Calculated properties

Task: estimate the transition-state theory on optB88-vdW//r2SCAN+rVV10 result for MoCl5 adsorbed on a full inhibitor layer of (dimethylamino)dimethyl(octyl)silane (bound by SiMe2(nOct)(NMe2) + H* → SiC10H23* + C2H7N; 2.8 per nm²) on OH-terminated amorphous SiO₂ (4.1 OH nm⁻²) (surface cell area 1.45 nm²) (remark: not checked against measurements; one patch of a glass that a learned potential made; the slab has a lower form; with estimated vibrations).
Answer: Arrhenius E_des for intact molecular desorption at 400 °C 0.99 eV, log10 of the rate constant for non-dissociative desorption in s⁻¹ at 250 °C 6.9, log10 of the rate constant for non-dissociative desorption in s⁻¹ at 400 °C 9.1 and log10 of the rate constant for non-dissociative desorption in s⁻¹ at 550 °C 10.4

Task: estimate the r2SCAN+rVV10 result for the reaction MoOCl4 → MoCl4* + O* on H-covered Ru(0001) (1 ML, fcc sites) (surface cell area 1.01 nm²) (remark: this method missed its lab check on barriers).
Answer: transition-state energy referenced to the reactants at infinite separation 0.71 eV

Q: What does r2SCAN+rVV10 give for trimethoxy(propyl)silane adsorbed on Co native oxide surface model: wurtzite CoO(0001), 5.7 OH/nm², all bridging (surface cell area 1.40 nm²) (remark: not checked against measurements; includes a rearrangement of the surface)?
A: The adsorption energy of the intact molecule, negative when bound is -1.51 eV.

Q: What does transition-state theory on r2SCAN+rVV10 give for the reaction O-H* + MoO2Cl2 → O-MoO2Cl* + HCl at a full inhibitor layer of aniline (bound by aniline + NH2* → C6H6N* + NH3; 3.8 per nm²), less one molecule per cell, on amine-functionalized monoclinic HfO₂(001) bearing 3.8 bridging NH₂ and 3.8 bridging OH groups per square nanometer (lateral cell area 1.06 nm², under 10 Pa of gas) (remark: not checked against measurements; from a constrained structure, not a true saddle; the slab has a lower form; the true top may be higher; with estimated vibrations)?
A: The log10 of the pre-exponential factor for the reaction from the adsorbed state in s⁻¹ at 400 °C is 14.0 and the log10 of the surface reaction rate constant relative to the adsorbed state, k in s⁻¹, T = 400 °C is 2.8.

Q: What does rev-vdW-DF2//r2SCAN+rVV10 give for (cyclopentadienyl)tris(dimethylamido)zirconium adsorbed on a full inhibitor layer of aniline (bound by aniline → C6H6N* + ½ H2; 2.7 per nm²), less one molecule per cell, on W(110) (clean surface) (surface cell area 1.48 nm²) (remark: not checked against measurements)?
A: The adsorption energy of the intact molecule, negative when bound is -1.45 eV.

Q: What does rev-vdW-DF2//r2SCAN+rVV10 give for H2 adsorbed on β-Si3N4(0001) with 6.0 OH and 6.0 NH per nm², carrying the product of O-H* + Mo(MeCp)(CO)2(NO) → O-Mo(CO)2(NO)* + MeCpH (1.50 nm² cell) (remark: not checked against measurements; the precursor's own reaction is doubtful; the slab has a lower form)?
A: The adsorption energy of the intact molecule, negative when bound is -0.18 eV.

Q: What does transition-state theory on r2SCAN+rVV10 give for the reaction MoCl5 → MoCl4* + Cl* at a full inhibitor layer of (dimethylamino)trimethylsilane (bound by SiMe3(NMe2) + H* → SiC3H9* + C2H7N; 3.9 per nm²), less one molecule per cell, on OH-terminated amorphous Ta₂O₅ (4.7 OH nm⁻²) (lateral cell area 1.27 nm², under 10 Pa of gas) (remark: not checked against measurements; a higher saddle may lie on the way; an unconfirmed saddle; one patch of a glass that a learned potential made; the slab has a lower form; with estimated vibrations)?
A: The log10 of the pre-exponential factor for the reaction from the adsorbed state in s⁻¹ at 400 °C is 12.4.

Task: estimate the transition-state theory on rev-vdW-DF2//r2SCAN+rVV10 (no better than guessing on published processes) result for the initial uptake of (cyclopentadienyl)tris(dimethylamido)zirconium with no inhibitor on clean (100) face of TiN versus amorphous Si₃N₄ carrying 4.3 NH₂ and 4.3 NH groups per square nanometer (under 10 Pa of precursor) (remark: this method missed its lab check on sticking probabilities; first steps on ideal surfaces, not a film's selectivity; one patch of a glass that a learned potential made; the slab has a lower form; this approach missed its lab check on selectivity; uptake on TiN(100) may be too high).
Answer: log₁₀(r(TiN(100))/r(Si₃N₄)), T = 150 °C 3.4 and log₁₀(r(TiN(100))/r(Si₃N₄)), T = 250 °C 3.2

Q: What does transition-state theory on rev-vdW-DF2//r2SCAN+rVV10 give for the reaction Ta(NMe2)5 → C10H29N5Ta* + H* (by C-H scission; Ta(NMe2)5 = pentakis(dimethylamido)tantalum) at a full inhibitor layer of aniline (bound by aniline → C6H6N* + ½ H2; 5.4 per nm²), less one molecule per cell, on Cu(111) (clean surface) (lateral cell area 1.48 nm², under 10 Pa of gas) (remark: not checked against measurements; from a constrained structure, not a true saddle; with estimated vibrations)?
A: The log10 of the surface reaction rate constant relative to the adsorbed state, k in s⁻¹, T = 250 °C is -21.0.

Task: estimate the transition-state theory on r2SCAN+rVV10 result for tricarbonyl(trimethylenemethane)ruthenium adsorbed on a full inhibitor layer of (dimethylamino)trimethylsilane (bound by SiMe3(NMe2) → SiC4H12N* + CH3*; 0.9 per nm²) on bare amorphous Al₂O₃ surface (surface cell area 1.11 nm²) (remark: not checked against measurements; one patch of a glass that a learned potential made; with estimated vibrations).
Answer: Arrhenius E_des for intact molecular desorption at 250 °C 0.78 eV, log10 of the prefactor of molecular desorption in s⁻¹ at 250 °C 17.6, log10 of the rate constant for non-dissociative desorption in s⁻¹ at 150 °C 8.3, log10 of the rate constant for non-dissociative desorption in s⁻¹ at 250 °C 10.1 and log10 of the rate constant for non-dissociative desorption in s⁻¹ at 350 °C 11.3

Q: What does transition-state theory on optB88-vdW//r2SCAN+rVV10 give for tricarbonyl(1,3-cyclohexadiene)ruthenium adsorbed on a full inhibitor layer of aniline (bound by aniline → C6H6N* + ½ H2; 4.5 per nm²), less one molecule per cell, on bare TiN(100) surface (lateral cell area 1.78 nm², under 10 Pa of gas) (remark: not checked against measurements; with estimated vibrations)?
A: The log10(θ) at adsorption-desorption equilibrium for the intact molecule, 250 °C, reactions ignored is -7.7.

Task: estimate the transition-state theory on ωB97M-V//r2SCAN+rVV10 result for the reaction O-H* + Hf(MeCp)2Me(OMe) → O-Hf(MeCp)2Me* + MeOH (Hf(MeCp)2Me(OMe) = methoxo(methyl)bis(methylcyclopentadienyl)hafnium) on amorphous Si2N2O with 1.7 NH2, 3.4 OH and 3.4 NH per nm² (1.18 nm² cell, gas at 10 Pa) (remark: r2SCAN+rVV10 missed its lab check on sticking probabilities; its edge-sharing tetrahedra may be unusually reactive; one patch of a glass that a learned potential made; the slab has a lower form).
Answer: Arrhenius activation energy for reaction from the adsorbed state (250 °C) 0.63 eV, log10 of the surface reaction rate constant relative to the adsorbed state, k in s⁻¹, T = 250 °C 5.1, base-10 logarithm of the reverse rate coefficient in s⁻¹ at 250 °C 11.6 and decadic logarithm of the reaction probability per incident molecule at 250 °C -2.7

Task: estimate the transition-state theory on optB88-vdW//r2SCAN+rVV10 result for MoF6 adsorbed on rutile SnO₂(110), hydroxylated (terminal OH: 4.7 nm⁻², bridging OH: 4.7 nm⁻²) (surface cell area 1.29 nm²) (remark: not checked against measurements; includes a surface proton's move; sensitive to the slab's thickness).
Answer: Arrhenius E_des for intact molecular desorption at 250 °C 0.96 eV, log10 of the rate constant for non-dissociative desorption in s⁻¹ at 150 °C 6.0, log10 of the rate constant for non-dissociative desorption in s⁻¹ at 250 °C 8.2, log10 of the rate constant for non-dissociative desorption in s⁻¹ at 350 °C 9.7 and log10 of the rate constant for non-dissociative desorption in s⁻¹ at 450 °C 10.7

Q: What does transition-state theory on r2SCAN+rVV10 give for tetrakis(dimethylamido)hafnium adsorbed on a full inhibitor layer of butylphosphonic acid (bound by BuPO3H2 + OH* → PC4H10O3* + H2O; 3.4 per nm²), less one molecule per cell, on model native oxide of Mo: a-MoO₃, 4.1 OH nm⁻² (surface cell area 1.46 nm²) (remark: not checked against measurements; may be too low, as electrons probably enter the slab's coarsely sampled conduction band; one patch of a glass that a learned potential made; the reference layer relaxed to a lower form; with estimated vibrations)?
A: The Arrhenius E_des for intact molecular desorption at 250 °C is 1.82 eV, the log10 of the prefactor of molecular desorption in s⁻¹ at 250 °C is 20.4, the log10 of the rate constant for non-dissociative desorption in s⁻¹ at 150 °C is -1.3, the log10 of the rate constant for non-dissociative desorption in s⁻¹ at 250 °C is 2.9 and the log10 of the rate constant for non-dissociative desorption in s⁻¹ at 350 °C is 5.7.

Q: What does optB88-vdW//r2SCAN+rVV10 give for the reaction N-H* + Ru(EtCp)2 → N-Ru(EtCp)* + EtCpH (Ru(EtCp)2 = bis(ethylcyclopentadienyl)ruthenium) on θ-TaN(0001) with 1 ML NH on the next-layer N sites (surface cell area 0.89 nm²) (remark: r2SCAN+rVV10 missed its lab check on barriers; a structure isn't fully relaxed; crowded by its periodic images; its electronic state is in doubt)?
A: The activation barrier from the adsorbed state is 3.29 eV and the transition-state energy referenced to the reactants at infinite separation is 2.10 eV.

Q: What does r2SCAN+rVV10 give for a full inhibitor layer of 1-hexene (bound by BuCHCH2 → BuCHCH2*) on bare Mo(110) (1.54 nm² cell, 3.3 molecules per nm²) (remark: another form of the layer is likelier)?
A: The widest opening diameter with the most weakly bound molecule removed is 3.6 Å, the vdW surface coverage fraction is 0.94, the maximum pinhole diameter is 1.2 Å and the mean molecular height above the surface, measured to the topmost atom is 6.2 Å.

Q: What does transition-state theory on rev-vdW-DF2//r2SCAN+rVV10 give for MoCl5 adsorbed on a full inhibitor layer of acetylacetone (enol) (bound by Hacac + OH* → C5H7O2* + H2O; 2.5 per nm²), less one molecule per cell, on disordered RuO2 layer on Ru(0001), with 3.8 OH per nm² (a model of ruthenium's native oxide) (1.57 nm² cell) (remark: not checked against measurements; its electronic state is in doubt; one patch of a glass that a learned potential made; with estimated vibrations)?
A: The Arrhenius E_des for intact molecular desorption at 400 °C is 2.04 eV, the log10 of the rate constant for non-dissociative desorption in s⁻¹ at 250 °C is -0.7, the log10 of the rate constant for non-dissociative desorption in s⁻¹ at 400 °C is 3.7 and the log10 of the rate constant for non-dissociative desorption in s⁻¹ at 550 °C is 6.5.

Q: What does r2SCAN+rVV10 give for the reaction [C6H5N]H* + Hf(NMe2)4 → [C6H5N]Hf(NMe2)3* + HNMe2 (Hf(NMe2)4 = tetrakis(dimethylamido)hafnium) at a full inhibitor layer of aniline (bound by aniline → C6H6N* + H*; 2.7 per nm²) on bare NiSi(010), in the setting Pnma, whose b is the shortest axis (1.13 nm² cell) (remark: not checked against measurements; other bonds change too; the slab has a lower form)?
A: The final-state energy with products adsorbed, relative to reactants at infinite separation is -0.69 eV and the reaction energy between isolated reactants and isolated products is 0.17 eV.